First-principles data

1. V₄InAlC₂ (P6̄m2), neutral carbon vacancy, 32-site supercell, all Δμ = 0 relative to the elemental phases: GGA-PBEsol energy of formation 2.79 eV
2. Mo₂AsS₂ (P1̄), neutral sulfur-on-arsenic antisite, 30-site supercell, all Δμ = 0 relative to the elemental phases: r2SCAN+D3(BJ)-ATM (remark: doubtful: it includes the strain energy of another functional's geometry) energy of formation -0.82 eV
3. Ti₂Pd₉Ge (P4/mmm), neutral germanium vacancy, 48-site supercell, all Δμ = 0 relative to the elemental phases: r²SCAN energy of formation 1.81 eV
4. ScZrSi (P4/nmm), neutral zirconium vacancy, 24-site supercell, all Δμ = 0 relative to the elemental phases: vdW-DF2 (remark: doubtful: it includes the strain energy of another functional's geometry) energy of formation 0.80 eV
5. ZrI₂Cl (Amm2), neutral iodine vacancy (site 3 of 3), 32-site supercell, all Δμ = 0 relative to the elemental phases: r2SCAN+D3(BJ)-ATM+SOC (remark: doubtful: it includes the strain energy of another functional's geometry) energy of formation 3.56 eV
6. CaAuAl (Pnma), neutral aluminum-on-calcium antisite, 24-site supercell, all Δμ = 0 relative to the elemental phases: r²SCAN energy of formation 1.71 eV
7. Ga2Al4As3Sb3 (P3m1), neutral As vacancy (next to 4 Al), 48-atom cell, from the pure elements: vdW-DF3-opt1 energy of formation 3.45 eV
8. Sr₃Au₉Ag₂ (C2/m), neutral strontium vacancy (16-fold site), 28-site supercell, all Δμ = 0 relative to the elemental phases: r²SCAN energy of formation 3.83 eV
9. CoAl₂ (P4/mmm), neutral cobalt vacancy, 24-atom supercell, Al-rich conditions: MACE-MPA-0 (machine-learned potential) energy of formation 0.53 eV
10. CsRbAgSb (P2₁/m), neutral silver vacancy, 32-site supercell, all Δμ = 0 relative to the elemental phases: MACE-MPA-0+D3(BJ) (machine-learned potential) energy of formation 0.81 eV
11. Rb₂NaLiTe₂ (P4̄m2), neutral sodium-on-lithium antisite, 24-site supercell, all Δμ = 0 relative to the elemental phases: SevenNet-l3i5 (machine-learned potential) energy of formation 0.08 eV
12. In5GaTe4Se2 (P3m1), neutral Te vacancy (site 4 of 4), 36-atom cell, from the pure elements: DFT-LDA (remark: doubtful: it includes the strain energy of another functional's geometry) energy of formation 1.69 eV
13. CdZn4S5 (Cm), neutral Cd-on-Zn antisite (site 1 of 4), 30-atom cell, from the pure elements: r2SCAN+D4 energy of formation 0.49 eV
14. TiMoS2Se2 (P3m1), neutral Mo vacancy, 24-atom cell, from the pure elements: HSE06+D3(BJ) (remark: doubtful: it includes the strain energy of another functional's geometry) energy of formation 6.13 eV
15. LuB2C (Pbam), neutral Lu vacancy, 32-atom cell, from the pure elements: rev-vdW-DF2 (remark: doubtful: it includes the strain energy of another functional's geometry) energy of formation 4.24 eV
16. Zr₃S₂Se₃Te, neutral zirconium vacancy (next to 4 S and 2 Se) in a sheet, 27-site supercell, all Δμ = 0 relative to the elemental phases: r²SCAN energy of formation 6.46 eV
17. Zn₆S₃Se₂Te (Cm), neutral sulfur vacancy (site 1 of 3), 36-site supercell, all Δμ = 0 relative to the elemental phases: SevenNet-0 (machine-learned potential) energy of formation 3.34 eV
18. ScRh₆As₄ (P6̄m2), neutral arsenic vacancy (9-fold site), 33-site supercell, all Δμ = 0 relative to the elemental phases: HSE (remark: doubtful: it includes the strain energy of another functional's geometry) energy of formation 3.27 eV
19. cadmium stannate (Pbam), neutral titanium interstitial defect, 28-site supercell, all Δμ = 0 relative to the elemental phases: r2SCAN+D3(BJ)-ATM energy of formation 1.99 eV
20. RuPt₄Cu₂Al (P4/mmm), neutral ruthenium-on-platinum antisite, 32-site supercell, all Δμ = 0 relative to the elemental phases: GGA-PBEsol energy of formation 0.47 eV
21. In6NP5 (P3m1), neutral O interstitial, 36-atom cell, from the pure elements: GGA-PBEsol energy of formation -1.16 eV
22. FeCo14Ge (P4/mmm), neutral Co vacancy (site 3 of 5), 32-atom cell, from the pure elements: PET-OMat-S (machine-learned potential) energy of formation 1.78 eV
23. Sr2Rh4PdSb3 (P-4m2), neutral Sb vacancy (4-fold site), 30-atom cell, from the pure elements: PET-OMAD-S (machine-learned potential) energy of formation 3.18 eV
24. La₂TiIr₄P₃ (P4̄m2), neutral lanthanum-on-iridium antisite (site 3 of 3), 30-site supercell, all Δμ = 0 relative to the elemental phases: r²SCAN energy of formation 5.37 eV